Relaxed structures from a DFT study of As on Al's site at the Al core of the 30° Shockley partial in AlAs (F-43m)

They can include metastable forms and reference structures, such as a clean host or a free molecule. Learned potentials proposed many of the starting structures, and made any amorphous part.

The defect in the dipole's cell (Al287As289), relaxed in r2SCAN:
576
Lattice="21.4726 -19.6914 0.9582 20.3661 19.6914 -0.876 0 0 16.0645" pbc="T T T"
As 12.513 9.427 -0.385
Al 14.852 10.231 -0.252
Al 28.769 10.231 -0.31
As 17.217 6.145 -0.207
As 24.186 6.129 -0.177
Al 26.499 6.941 -0.231
Al 19.543 6.952 -0.174
As 19.516 9.41 -0.182
As 26.465 9.399 -0.231
Al 21.837 10.222 -0.178
As 14.888 12.696 -0.22
Al 24.153 13.497 -0.17
As 21.839 12.682 -0.137
Al 17.224 13.512 -0.141
As 24.179 15.957 -0.092
Al 15.238 0.419 0.034
As 17.313 15.972 -0.037
Al 19.64 16.809 -0.028
As 12.994 -0.459 0.124
Al 26.88 -2.87 0.197
Al 13.014 -2.923 0.28
Al 31.592 -6.096 0.422
Al 10.743 -6.311 0.468
As 10.779 -3.898 0.473
As 8.402 -7.018 0.598
Al 6.109 -2.901 0.716
As 6.158 -0.427 0.855
As 34.049 -2.841 0.955
Al 3.921 0.446 0.964
As 41.3 -0.418 1.078
Al 39.006 0.427 1.148
As 4.242 2.889 1.211
As 34.311 -0.297 1.271
Al 6.601 3.691 1.274
As 6.658 6.151 1.371
Al 34.556 3.74 1.486
As 34.587 6.192 1.518
Al 9.004 6.944 1.55
As 32.253 2.995 1.633
Al 11.347 10.294 1.593
As 11.441 2.823 1.662
As 13.707 6.145 1.703
Al 29.955 7.001 1.659
As 29.938 9.448 1.68
As 9.602 -0.614 1.758
Al 13.764 3.686 1.779
Al 27.725 3.675 1.821
As 20.707 6.134 1.841
As 27.663 6.137 1.769
Al 23.026 6.946 1.831
Al 16.04 6.959 1.788
As 16.024 9.419 1.769
As 22.994 9.404 1.826
Al 18.353 10.229 1.825
Al 25.309 10.215 1.786
As 25.301 12.672 1.821
As 30.091 -0.443 1.894
As 18.456 2.864 1.887
As 25.42 2.855 1.886
Al 20.776 3.677 1.897
As 18.372 12.69 1.869
Al 20.696 13.511 1.884
Al 23.075 16.804 1.947
As 23.25 -0.423 2.028
Al 18.605 0.41 2.047
Al 25.558 0.397 1.99
As 20.759 15.971 1.977
As 16.302 -0.413 2.097
Al 11.789 0.408 2.052
As 18.768 -16.804 2.217
Al 21.083 -15.981 2.176
Al 21.131 -6.149 2.245
As 21.067 -3.692 2.173
As 28.066 -3.694 2.249
Al 16.433 -2.87 2.206
Al 23.384 -2.877 2.171
Al 30.395 -2.862 2.212
As 21.145 -13.523 2.251
Al 16.527 -12.691 2.313
Al 23.467 -12.706 2.256
As 16.528 -10.235 2.335
As 23.485 -10.247 2.281
Al 18.841 -9.421 2.287
Al 25.812 -9.433 2.319
As 18.816 -6.964 2.267
As 25.797 -6.974 2.287
Al 28.124 -6.151 2.348
As 14.136 -3.707 2.308
Al 32.221 0.64 2.316
Al 14.178 -6.167 2.352
Al 9.567 -3.016 2.399
As 30.499 -10.27 2.458
Al 11.893 -9.455 2.469
As 11.878 -7.006 2.5
As 32.835 -6.911 2.471
Al 7.242 -6.208 2.618
Al 35.194 -6.151 2.728
As 7.258 -3.756 2.674
Al 7.508 0.418 2.741
As 35.422 -3.699 2.945
Al 37.723 -2.865 2.972
As 2.857 -0.422 2.983
Al 0.569 0.425 3.047
As 37.87 -0.413 3.146
Al 35.579 0.407 3.273
As 7.823 2.828 3.267
As 35.687 2.883 3.466
Al 33.433 6.991 3.545
Al 10.191 3.598 3.604
As 10.184 6.082 3.586
As 12.511 9.431 3.627
Al 31.149 3.81 3.671
As 31.105 6.246 3.661
Al 12.511 6.953 3.686
Al 28.779 10.241 3.702
As 28.892 2.849 3.815
As 14.942 2.861 3.827
As 17.211 6.137 3.811
As 24.191 6.133 3.836
Al 19.539 6.95 3.844
Al 26.503 6.953 3.78
As 19.517 9.409 3.835
As 26.472 9.411 3.783
Al 14.849 10.239 3.767
Al 21.839 10.225 3.839
As 14.872 12.705 3.798
Al 24.168 13.508 3.847
Al 28.999 0.368 3.941
As 21.946 2.858 3.913
Al 17.275 3.679 3.877
Al 24.256 3.675 3.886
As 21.851 12.688 3.88
Al 17.212 13.511 3.881
As 24.228 15.974 3.926
As 19.79 -0.418 4.047
As 26.69 -0.425 4.029
Al 22.09 0.403 4.024
As 17.326 15.967 4.023
Al 19.639 16.806 4.016
Al 15.081 0.412 4.072
As 22.231 -16.805 4.179
Al 17.621 -15.98 4.246
Al 24.56 -15.978 4.185
As 17.6 -3.696 4.21
As 24.56 -3.697 4.201
Al 19.906 -2.873 4.173
Al 26.882 -2.873 4.226
As 12.745 -0.426 4.189
As 17.675 -13.518 4.308
As 24.631 -13.518 4.267
Al 19.988 -12.7 4.267
Al 26.964 -12.702 4.327
As 19.999 -10.24 4.293
As 26.998 -10.237 4.339
Al 22.319 -9.424 4.285
As 15.35 -6.976 4.343
As 22.299 -6.966 4.262
Al 17.657 -6.152 4.277
Al 24.623 -6.154 4.281
As 31.731 -3.573 4.314
Al 12.955 -2.882 4.3
As 13.068 -10.257 4.445
Al 15.372 -9.43 4.355
Al 29.334 -9.414 4.44
As 29.349 -6.938 4.379
Al 10.688 -6.151 4.492
Al 31.683 -6.061 4.46
As 10.645 -3.659 4.504
As 8.394 -6.996 4.613
Al 6.182 -2.899 4.729
As 6.446 -0.432 4.821
Al 34.106 -2.834 4.852
Al 32.289 0.663 4.9
Al 4.107 0.416 4.952
As 41.243 -0.42 5.114
Al 38.953 0.425 5.196
As 4.273 2.874 5.218
As 34.437 -0.429 5.281
Al 6.619 3.682 5.273
As 6.667 6.146 5.375
Al 34.573 3.762 5.495
As 34.594 6.208 5.539
Al 9.007 6.944 5.558
Al 11.347 10.278 5.613
As 11.397 2.793 5.703
As 32.286 2.997 5.655
As 13.694 6.128 5.722
Al 29.951 7.007 5.686
As 29.936 9.453 5.698
Al 13.74 3.662 5.805
Al 27.717 3.679 5.807
As 27.659 6.14 5.78
Al 16.03 6.949 5.804
Al 23.027 6.944 5.845
As 16.019 9.412 5.784
As 22.993 9.402 5.842
Al 18.351 10.224 5.842
Al 25.308 10.21 5.802
As 25.296 12.666 5.843
As 30.275 -0.366 5.946
As 18.461 2.864 5.9
As 25.412 2.857 5.897
Al 20.779 3.677 5.911
As 20.708 6.134 5.856
As 18.371 12.684 5.884
Al 20.696 13.506 5.898
As 16.322 -0.419 6.048
Al 18.618 0.411 6.029
Al 25.528 0.399 6.018
As 20.775 15.966 5.999
Al 23.087 16.809 5.956
As 23.228 -0.424 6.054
As 18.761 -16.806 6.242
Al 21.077 -15.978 6.198
As 21.066 -3.692 6.195
Al 16.431 -2.875 6.203
Al 23.382 -2.877 6.189
As 21.145 -13.518 6.268
Al 16.534 -12.684 6.331
Al 23.466 -12.695 6.273
As 23.493 -10.235 6.296
Al 18.843 -9.418 6.306
Al 25.822 -9.419 6.337
As 18.815 -6.962 6.289
As 25.819 -6.957 6.301
Al 21.131 -6.148 6.265
As 14.136 -3.715 6.284
As 28.129 -3.665 6.253
Al 30.466 -2.798 6.266
Al 11.657 0.393 6.271
As 16.53 -10.229 6.358
As 11.88 -7.012 6.445
Al 14.181 -6.172 6.351
Al 28.152 -6.128 6.363
As 30.498 -10.27 6.472
Al 11.892 -9.459 6.451
As 32.837 -6.934 6.511
Al 7.237 -6.22 6.646
Al 9.539 -3.012 6.637
As 7.236 -3.773 6.73
Al 35.18 -6.152 6.761
As 35.238 -3.691 6.884
As 2.888 -0.414 6.93
Al 37.593 -2.873 6.965
Al 0.591 0.424 7.019
Al 7.374 0.443 6.964
As 37.781 -0.414 7.19
As 9.544 -0.605 7.259
Al 35.478 0.438 7.327
As 7.784 2.863 7.304
As 35.671 2.896 7.487
Al 10.168 3.616 7.634
As 10.175 6.094 7.604
Al 33.424 7.004 7.562
As 12.512 9.426 7.647
Al 31.123 3.754 7.667
As 31.112 6.206 7.67
Al 12.508 6.951 7.704
Al 28.77 10.23 7.721
As 14.965 2.863 7.839
As 28.854 2.881 7.822
As 17.217 6.146 7.826
Al 26.499 6.941 7.798
As 26.466 9.398 7.799
Al 14.849 10.237 7.781
As 14.875 12.701 7.815
Al 29.025 0.431 7.899
As 21.942 2.857 7.931
Al 17.285 3.691 7.889
Al 24.255 3.673 7.903
As 24.186 6.13 7.853
Al 19.543 6.952 7.86
As 19.515 9.41 7.853
Al 21.837 10.221 7.856
As 21.838 12.679 7.899
Al 17.21 13.513 7.892
Al 24.153 13.495 7.865
As 26.723 -0.413 8.016
Al 22.061 0.401 8.046
As 17.277 15.973 8
As 24.185 15.954 7.95
Al 19.613 16.807 8.012
As 19.751 -0.414 8.069
Al 15.238 0.42 8.065
As 22.239 -16.807 8.189
Al 24.569 -15.981 8.19
As 17.577 -3.689 8.226
As 24.579 -3.69 8.207
Al 19.885 -2.87 8.184
Al 26.907 -2.863 8.225
As 12.995 -0.459 8.156
Al 17.614 -15.983 8.268
As 17.673 -13.521 8.326
As 24.634 -13.521 8.274
Al 19.987 -12.701 8.285
Al 26.969 -12.713 8.337
As 20.004 -10.241 8.308
Al 22.323 -9.423 8.302
As 22.307 -6.964 8.276
Al 17.644 -6.148 8.293
Al 24.632 -6.148 8.293
Al 13.014 -2.923 8.312
As 26.997 -10.247 8.354
Al 15.36 -9.424 8.372
As 15.332 -6.967 8.363
As 29.34 -6.947 8.4
As 31.692 -3.593 8.369
As 13.046 -10.232 8.463
Al 29.33 -9.423 8.457
Al 10.743 -6.311 8.5
Al 31.669 -6.076 8.488
As 10.78 -3.899 8.505
As 8.402 -7.019 8.629
Al 6.113 -2.901 8.753
Al 34.043 -2.822 8.882
As 6.16 -0.428 8.889
Al 3.923 0.446 8.999
As 41.288 -0.42 9.11
Al 38.986 0.411 9.18
As 4.244 2.889 9.245
As 34.218 -0.378 9.274
Al 6.602 3.69 9.306
As 6.656 6.15 9.403
Al 34.545 3.748 9.519
As 34.584 6.197 9.55
Al 9.001 6.94 9.581
Al 11.344 10.271 9.632
As 11.442 2.822 9.694
As 32.238 3.015 9.669
As 13.707 6.143 9.734
Al 29.954 7.002 9.691
As 29.937 9.449 9.712
As 9.604 -0.615 9.792
Al 13.765 3.685 9.811
As 27.661 6.14 9.8
Al 16.039 6.96 9.821
As 16.02 9.422 9.803
Al 25.31 10.213 9.818
As 30.076 -0.426 9.936
As 18.456 2.864 9.919
As 25.416 2.858 9.915
Al 20.776 3.676 9.93
Al 27.721 3.679 9.851
As 20.708 6.133 9.874
Al 23.027 6.944 9.864
As 22.995 9.402 9.859
Al 18.35 10.231 9.858
As 18.363 12.692 9.903
As 25.303 12.67 9.854
Al 20.689 13.508 9.916
Al 25.55 0.402 10.016
As 20.744 15.969 10.01
Al 23.065 16.803 9.98
As 16.302 -0.412 10.129
As 23.243 -0.422 10.054
Al 11.79 0.407 10.085
Al 18.605 0.411 10.079
Al 21.08 -15.985 10.211
As 21.058 -3.693 10.196
Al 16.432 -2.87 10.238
Al 23.371 -2.877 10.185
As 18.765 -16.816 10.252
As 21.144 -13.525 10.283
Al 16.525 -12.69 10.345
Al 23.467 -12.706 10.288
As 23.488 -10.246 10.312
Al 18.839 -9.422 10.317
As 18.814 -6.965 10.297
As 25.805 -6.97 10.317
Al 21.129 -6.15 10.273
As 14.136 -3.706 10.34
As 28.083 -3.688 10.275
Al 30.409 -2.831 10.301
Al 32.211 0.662 10.338
As 16.527 -10.235 10.367
Al 25.816 -9.43 10.351
Al 14.177 -6.166 10.384
Al 28.133 -6.145 10.382
Al 9.57 -3.017 10.433
As 30.494 -10.274 10.492
Al 11.892 -9.453 10.501
As 11.878 -7.004 10.532
As 32.835 -6.942 10.531
Al 7.244 -6.21 10.65
As 7.263 -3.758 10.709
Al 35.175 -6.153 10.771
Al 7.51 0.416 10.774
As 35.226 -3.692 10.894
Al 37.586 -2.884 10.973
As 2.852 -0.424 11.014
Al 0.561 0.42 11.075
As 37.82 -0.429 11.165
Al 35.515 0.371 11.266
As 7.823 2.826 11.299
As 35.666 2.854 11.486
Al 10.191 3.595 11.636
As 10.183 6.078 11.618
Al 33.429 6.994 11.577
Al 31.138 3.817 11.708
As 31.1 6.251 11.697
Al 12.512 6.944 11.72
As 12.512 9.418 11.664
Al 28.78 10.24 11.736
As 28.88 2.857 11.848
As 17.212 6.137 11.842
Al 26.504 6.953 11.814
As 26.472 9.411 11.816
Al 14.844 10.241 11.801
As 14.861 12.712 11.839
As 14.943 2.861 11.86
As 21.946 2.857 11.945
Al 17.276 3.678 11.91
Al 24.256 3.674 11.92
As 24.192 6.133 11.869
Al 19.539 6.949 11.876
As 19.517 9.409 11.866
Al 21.84 10.224 11.871
As 21.851 12.686 11.909
Al 17.2 13.514 11.915
Al 24.168 13.506 11.877
Al 28.973 0.378 11.977
As 17.254 15.975 12.025
As 24.227 15.972 11.954
Al 19.592 16.804 12.028
As 19.79 -0.419 12.078
As 26.668 -0.423 12.054
Al 15.083 0.412 12.105
Al 22.089 0.401 12.056
As 22.229 -16.81 12.211
Al 24.558 -15.981 12.217
As 17.6 -3.696 12.241
As 24.525 -3.705 12.212
Al 19.905 -2.874 12.202
Al 26.834 -2.875 12.224
As 12.747 -0.426 12.222
Al 17.601 -15.995 12.271
As 17.666 -13.53 12.338
As 24.628 -13.522 12.299
Al 19.98 -12.708 12.298
As 19.993 -10.247 12.323
Al 22.313 -9.431 12.315
As 22.29 -6.973 12.29
Al 17.656 -6.153 12.308
Al 24.613 -6.16 12.307
Al 12.957 -2.882 12.334
Al 26.961 -12.707 12.36
As 26.992 -10.243 12.373
Al 15.371 -9.43 12.387
As 15.349 -6.976 12.375
As 29.335 -6.947 12.417
As 31.673 -3.586 12.379
As 13.066 -10.255 12.478
Al 29.327 -9.423 12.476
Al 10.689 -6.151 12.525
Al 31.664 -6.074 12.501
As 10.647 -3.659 12.538
As 8.396 -6.997 12.646
Al 6.182 -2.899 12.76
Al 34.034 -2.836 12.9
As 6.444 -0.433 12.853
Al 32.263 0.653 12.929
Al 4.104 0.413 12.981
As 41.226 -0.424 13.137
Al 38.934 0.417 13.205
As 4.271 2.87 13.25
As 34.413 -0.437 13.315
Al 6.618 3.677 13.304
As 6.663 6.14 13.407
Al 34.562 3.752 13.513
As 34.59 6.2 13.567
Al 9.004 6.936 13.589
Al 11.342 10.266 13.645
As 11.397 2.792 13.736
As 32.275 2.988 13.687
Al 29.95 7.008 13.723
As 29.936 9.453 13.733
Al 13.741 3.66 13.838
Al 27.714 3.681 13.844
As 13.695 6.126 13.757
As 27.658 6.142 13.815
Al 16.031 6.948 13.836
As 16.02 9.411 13.814
Al 25.308 10.21 13.835
As 18.462 2.863 13.932
As 25.41 2.856 13.932
Al 20.78 3.676 13.945
As 20.709 6.133 13.889
Al 23.028 6.943 13.878
As 22.993 9.401 13.874
Al 18.351 10.225 13.871
As 18.373 12.686 13.91
As 25.296 12.666 13.874
Al 20.697 13.508 13.925
As 30.243 -0.384 13.966
As 20.761 15.969 14.006
Al 23.077 16.809 13.976
As 16.323 -0.42 14.082
As 23.224 -0.426 14.087
Al 18.62 0.409 14.063
Al 25.523 0.397 14.053
Al 21.068 -15.984 14.225
As 21.061 -3.695 14.226
As 28.011 -3.687 14.248
Al 16.435 -2.876 14.238
Al 23.375 -2.88 14.218
As 18.751 -16.814 14.264
As 21.136 -13.525 14.299
Al 23.458 -12.703 14.304
As 23.48 -10.245 14.327
Al 18.84 -9.422 14.337
As 18.813 -6.965 14.32
As 25.793 -6.974 14.33
Al 21.128 -6.152 14.296
As 14.138 -3.715 14.318
Al 30.316 -2.834 14.267
Al 11.658 0.393 14.304
Al 16.529 -12.688 14.36
As 16.528 -10.233 14.389
Al 25.808 -9.433 14.368
Al 14.182 -6.172 14.384
Al 28.119 -6.145 14.393
As 30.492 -10.281 14.506
Al 11.892 -9.459 14.485
As 11.881 -7.012 14.479
As 32.822 -6.95 14.546
Al 7.237 -6.221 14.678
Al 9.539 -3.012 14.669
Al 35.159 -6.171 14.813
As 7.236 -3.773 14.761
As 35.249 -3.689 14.912
Al 37.605 -2.86 15.018
As 2.882 -0.415 14.958
Al 0.584 0.421 15.042
Al 7.373 0.442 14.995
As 37.799 -0.408 15.224
As 9.543 -0.605 15.29
Al 35.507 0.445 15.327
As 7.784 2.862 15.337
As 35.673 2.901 15.507
As 10.175 6.093 15.637
Al 33.426 6.999 15.594
Al 10.168 3.615 15.667
Al 31.125 3.747 15.702
As 31.113 6.201 15.705
Al 12.508 6.951 15.738
Al 29.025 0.425 15.93
As 14.966 2.863 15.872
As 28.855 2.877 15.857
Al 17.286 3.69 15.921
Al 24.257 3.671 15.939
As 21.944 2.854 15.965
As 19.753 -0.416 16.104
As 26.721 -0.417 16.051
Al 22.064 0.398 16.083
As 22.233 -16.811 16.216
Al 24.563 -15.988 16.22
As 24.559 -3.695 16.244
Al 19.892 -2.872 16.222
Al 17.615 -15.981 16.291
As 24.624 -13.531 16.306
Al 19.985 -12.702 16.317
As 20 -10.243 16.34
Al 22.319 -9.426 16.334
As 22.3 -6.968 16.309
Al 24.622 -6.153 16.327
Al 17.645 -6.149 16.327
As 17.582 -3.69 16.261
As 31.469 -3.676 16.271
As 17.672 -13.52 16.356
Al 26.958 -12.729 16.369
As 26.975 -10.269 16.385
Al 15.36 -9.426 16.405
As 15.333 -6.968 16.395
As 29.29 -6.995 16.427
As 13.047 -10.236 16.495
Al 29.304 -9.454 16.49
